Computed values

D022 tantalum trialuminide, D022 structure by r2SCAN with spin–orbit coupling + Boltzmann transport (remark: the same calculation in r2SCAN missed its lab check) => phonon-limited electrical resistivity along a at 373 K 36.2 μΩ-cm, electron-phonon resistivity at 373 K along [001] 49.3 μΩ-cm, direction-averaged phonon-limited resistivity at 373 K 39.7 μΩ-cm
CaNiN (space group P42/mmc) by r2SCAN + Boltzmann transport (remark: this method missed its lab check) => phonon-limited electrical resistivity along a at 373 K 3.67 μΩ-cm, electron-phonon resistivity at 373 K along [001] 156 μΩ-cm, direction-averaged phonon-limited resistivity at 373 K 5.44 μΩ-cm
Ni4YSi (space group Cmmm, No. 65), with the a axis shorter than b by RPBE + Boltzmann transport (remark: the same calculation in r2SCAN missed its lab check) => phonon-limited electrical resistivity along a at 373 K 27.6 μΩ-cm, b-axis phonon-limited resistivity at 373 K 17.0 μΩ-cm, electron-phonon resistivity at 373 K along [001] 21.3 μΩ-cm, direction-averaged phonon-limited resistivity at 373 K 21.2 μΩ-cm
Au3In (space group Pmmn), with the a axis shorter than b by RPBE + Boltzmann transport (remark: the same calculation in r2SCAN missed its lab check) => phonon-limited electrical resistivity along a at 373 K 14.0 μΩ-cm, b-axis phonon-limited resistivity at 373 K 18.2 μΩ-cm, electron-phonon resistivity at 373 K along [001] 20.0 μΩ-cm, direction-averaged phonon-limited resistivity at 373 K 17.0 μΩ-cm
MgAl2 (space group I41/amd) by PBEsol + Boltzmann transport (remark: the same calculation in r2SCAN missed its lab check) => phonon-limited electrical resistivity along a at 373 K 7.08 μΩ-cm, electron-phonon resistivity at 373 K along [001] 8.12 μΩ-cm, direction-averaged phonon-limited resistivity at 373 K 7.40 μΩ-cm
AlZr2 (space group I4/mcm, No. 140) by PBEsol + Boltzmann transport (remark: the same calculation in r2SCAN missed its lab check; the mean free path is too short for Boltzmann transport to be reliable) => phonon-limited electrical resistivity along a at 373 K 77.0 μΩ-cm, electron-phonon resistivity at 373 K along [001] 46.6 μΩ-cm, direction-averaged phonon-limited resistivity at 373 K 63.2 μΩ-cm
Cu2Sc (space group I4/mmm, No. 139) by r2SCAN + Boltzmann transport (remark: this method missed its lab check) => phonon-limited electrical resistivity along a at 373 K 15.2 μΩ-cm, electron-phonon resistivity at 373 K along [001] 18.6 μΩ-cm, direction-averaged phonon-limited resistivity at 373 K 16.2 μΩ-cm
CaCu5-type Cu5Y by r2SCAN with spin–orbit coupling + Boltzmann transport (remark: the same calculation in r2SCAN missed its lab check) => phonon-limited electrical resistivity along a at 373 K 15.7 μΩ-cm, electron-phonon resistivity at 373 K along [001] 7.16 μΩ-cm, direction-averaged phonon-limited resistivity at 373 K 11.2 μΩ-cm
AlAu (space group P21/m, No. 11) by r2SCAN with spin–orbit coupling + Boltzmann transport (remark: the same calculation in r2SCAN missed its lab check) => phonon-limited resistivity at 373 K, xx component, along a 27.1 μΩ-cm, phonon-limited resistivity at 373 K, yy component, along b 21.3 μΩ-cm, phonon-limited resistivity at 373 K, zz component 11.7 μΩ-cm, phonon-limited resistivity at 373 K, xz component 0.987 μΩ-cm, direction-averaged phonon-limited resistivity at 373 K 17.7 μΩ-cm
CuMg2 (space group Fddd, No. 70), with a the shortest axis and c the longest by PBEsol + Boltzmann transport (remark: the same calculation in r2SCAN missed its lab check) => phonon-limited electrical resistivity along a at 373 K 6.34 μΩ-cm, b-axis phonon-limited resistivity at 373 K 7.78 μΩ-cm, electron-phonon resistivity at 373 K along [001] 8.75 μΩ-cm, direction-averaged phonon-limited resistivity at 373 K 7.49 μΩ-cm
AlMgSi (space group Pnma, No. 62) by r2SCAN + Boltzmann transport (remark: this method missed its lab check) => phonon-limited electrical resistivity along a at 373 K 46.4 μΩ-cm, b-axis phonon-limited resistivity at 373 K 10.6 μΩ-cm, electron-phonon resistivity at 373 K along [001] 13.9 μΩ-cm, direction-averaged phonon-limited resistivity at 373 K 16.0 μΩ-cm
tetragonal Mo5Si3 (space group I4/mcm) by r2SCAN with spin–orbit coupling + Boltzmann transport (remark: the same calculation in r2SCAN missed its lab check; the mean free path is too short for Boltzmann transport to be reliable) => phonon-limited electrical resistivity along a at 373 K 53.9 μΩ-cm, electron-phonon resistivity at 373 K along [001] 64.6 μΩ-cm, direction-averaged phonon-limited resistivity at 373 K 57.0 μΩ-cm